Calculated properties

Q: What does rev-vdW-DF2 give for Ru(acac)3 adsorbed on Ru(0001) precovered with 5.0 CH3 per nm² (1.59 nm² cell, acac: acetylacetonate)?
A: The shortest H–Ru bond length between adsorbate and surface is 2.01 Å, the shortest O–Ru bond length between adsorbate and surface is 2.09 Å, the shortest C–Ru bond length between adsorbate and surface is 2.19 Å, the r_max(C–C), adsorbate-internal bonds is 1.52 Å, the r_max(Ru–O), adsorbate-internal bonds is 2.08 Å and the r_max(C–O), adsorbate-internal bonds is 1.42 Å.